DFT results

Compound; Symmetry; Method; Result
hexagonal LuH3; P6_3/mmc; r2SCAN+rVV10; "optical transmission window width above the lowest-energy plasmon 1.10 eV; hyperbolic window width ΔE 0.28 eV; CIE 1976 a,b chroma 2; perceptual lightness L* 60; a* (redness/greenness) -2; b* component in CIE L*a*b* color space 0.00"
hexagonal CaAlGe; P-6m2; r²SCAN; "optical transmission window width above the lowest-energy plasmon 0.00 eV; hyperbolic window width ΔE 0.12 eV; CIE 1976 a,b chroma 8; perceptual lightness L* 69; a* (redness/greenness) -7; b* component in CIE L*a*b* color space -4"
delafossite CoPdO2; R-3m; r2SCAN+rVV10; "optical transmission window width above the lowest-energy plasmon 0.00 eV; localized surface plasmon resonance quality factor −ε_1/ε_2 at 633 nm 0.00"
cubic Ba2PbBiO6; Fm-3m; r²SCAN; "optical transmission window width above the lowest-energy plasmon 0.76 eV; hyperbolic window width ΔE 0.00 eV; CIE 1976 a,b chroma 21; perceptual lightness L* 29; a* (redness/greenness) -11; b* component in CIE L*a*b* color space -17"
orthorhombic SrCaNb2O6; Pmn2_1; r²SCAN; "optical transmission window width above the lowest-energy plasmon 2.70 eV; hyperbolic window width ΔE 0.00 eV; CIE 1976 a,b chroma 65; perceptual lightness L* 47; a* (redness/greenness) 51; b* component in CIE L*a*b* color space 40"
monoclinic AcCBr; C2/m; r2SCAN+rVV10; "optical transmission window width above the lowest-energy plasmon 0.86 eV; hyperbolic window width ΔE 1.80 eV; CIE 1976 a,b chroma 21; perceptual lightness L* 59; a* (redness/greenness) -1; b* component in CIE L*a*b* color space 21"
tetragonal LiSrBiTe; I4/mmm; r2SCAN+rVV10; "optical transmission window width above the lowest-energy plasmon 0.01 eV; hyperbolic window width ΔE 1.91 eV; CIE 1976 a,b chroma 37; perceptual lightness L* 66; a* (redness/greenness) 24; b* component in CIE L*a*b* color space 28"
hexagonal MgPdSb; P6_3mc; r²SCAN; "optical transmission window width above the lowest-energy plasmon 0.00 eV; hyperbolic window width ΔE 0.00 eV; CIE 1976 a,b chroma 29; perceptual lightness L* 55; a* (redness/greenness) 16; b* component in CIE L*a*b* color space -24"
hexagonal KTa3S6; P-62m; r²SCAN; "optical transmission window width above the lowest-energy plasmon 1.34 eV; hyperbolic window width ΔE 0.75 eV; CIE 1976 a,b chroma 8; perceptual lightness L* 54; a* (redness/greenness) 2; b* component in CIE L*a*b* color space -8"
β-brass (CuZn); Pm-3m; r2SCAN+rVV10; "optical transmission window width above the lowest-energy plasmon 0.01 eV; hyperbolic window width ΔE 0.00 eV; CIE 1976 a,b chroma 54; perceptual lightness L* 95; a* (redness/greenness) -8; b* component in CIE L*a*b* color space 54"
NaLi5Sn2; R-3m; r²SCAN; "optical transmission window width above the lowest-energy plasmon 0.63 eV; hyperbolic window width ΔE 0.00 eV; CIE 1976 a,b chroma 54; perceptual lightness L* 42; a* (redness/greenness) 44; b* component in CIE L*a*b* color space -31"
tetragonal Li7TlSe2; I4/mmm; r2SCAN+rVV10; "optical transmission window width above the lowest-energy plasmon 0.47 eV; hyperbolic window width ΔE 1.38 eV; CIE 1976 a,b chroma 20; perceptual lightness L* 54; a* (redness/greenness) -15; b* component in CIE L*a*b* color space -13"
orthorhombic Li2Pt3Al6; Immm; r²SCAN; "optical transmission window width above the lowest-energy plasmon 0.00 eV; hyperbolic window width ΔE 0.00 eV; CIE 1976 a,b chroma 72; perceptual lightness L* 88; a* (redness/greenness) -5; b* component in CIE L*a*b* color space 71"
BaSrNb2O6; Fm-3m; r²SCAN; "optical transmission window width above the lowest-energy plasmon 0.55 eV; hyperbolic window width ΔE 0.00 eV; CIE 1976 a,b chroma 81; perceptual lightness L* 59; a* (redness/greenness) 60; b* component in CIE L*a*b* color space 54"
tetragonal CaGeN; P4/nmm; r2SCAN+rVV10; "optical transmission window width above the lowest-energy plasmon 0.00 eV; hyperbolic window width ΔE 2.04 eV; CIE 1976 a,b chroma 20; perceptual lightness L* 81; a* (redness/greenness) -3; b* component in CIE L*a*b* color space 20"
CaY3Te4; Pm-3m; r²SCAN; "optical transmission window width above the lowest-energy plasmon 0.00 eV; hyperbolic window width ΔE 0.00 eV; CIE 1976 a,b chroma 40; perceptual lightness L* 37; a* (redness/greenness) 35; b* component in CIE L*a*b* color space -19"
LiAuSn; F-43m; r²SCAN; "optical transmission window width above the lowest-energy plasmon 0.00 eV; hyperbolic window width ΔE 0.00 eV; CIE 1976 a,b chroma 11; perceptual lightness L* 93; a* (redness/greenness) -3; b* component in CIE L*a*b* color space 11"
AuZnGa; F-43m; r²SCAN; "optical transmission window width above the lowest-energy plasmon 0.00 eV; hyperbolic window width ΔE 0.00 eV; CIE 1976 a,b chroma 19; perceptual lightness L* 89; a* (redness/greenness) 0.00; b* component in CIE L*a*b* color space 19"
trigonal Ba2CaNb3O9; P-3m1; r²SCAN; "optical transmission window width above the lowest-energy plasmon 0.21 eV; hyperbolic window width ΔE 0.00 eV; CIE 1976 a,b chroma 70; perceptual lightness L* 47; a* (redness/greenness) 52; b* component in CIE L*a*b* color space 47"
cubic Li2Sb; Fm-3m; r²SCAN; "optical transmission window width above the lowest-energy plasmon 1.39 eV; hyperbolic window width ΔE 0.00 eV; CIE 1976 a,b chroma 97; perceptual lightness L* 77; a* (redness/greenness) 1; b* component in CIE L*a*b* color space 97"
KTi2TaS6; P-31m; r2SCAN+rVV10; "optical transmission window width above the lowest-energy plasmon 0.00 eV; hyperbolic window width ΔE 0.65 eV; CIE 1976 a,b chroma 29; perceptual lightness L* 63; a* (redness/greenness) 1; b* component in CIE L*a*b* color space 29"
tetragonal Na2SnBi; P4/mmm; r2SCAN+rVV10; "optical transmission window width above the lowest-energy plasmon 0.02 eV; hyperbolic window width ΔE 1.15 eV; CIE 1976 a,b chroma 3; perceptual lightness L* 87; a* (redness/greenness) -1; b* component in CIE L*a*b* color space -3"
hexagonal ThTe; P-6m2; r2SCAN+rVV10; "optical transmission window width above the lowest-energy plasmon 0.00 eV; hyperbolic window width ΔE 0.00 eV; CIE 1976 a,b chroma 32; perceptual lightness L* 65; a* (redness/greenness) 24; b* component in CIE L*a*b* color space 22"
hexagonal KB4N4; P-6m2; r²SCAN; "optical transmission window width above the lowest-energy plasmon 3.54 eV; hyperbolic window width ΔE 0.95 eV; CIE 1976 a,b chroma 13; perceptual lightness L* 46; a* (redness/greenness) 2; b* component in CIE L*a*b* color space 13"